thorium selenide ThSe in Pm-3m, no. 221
functional: r2SCAN meta-GGA
R(450 nm): 26 %
R(550 nm): 38 %
R(633 nm): 54 %
R(650 nm): 53 %